BiNbCl8 [C2/m, monoclinic]
functional: PBE+D3(BJ)
average distance from the Cl site to the atoms in its nearest-neighbour shell: 2.549 Å

Sr3SnTi2O9 [P4/mmm, tetragonal]
functional: SevenNet-l3i5 (machine-learned potential)
volume per atom: 12.8 Å^3/atom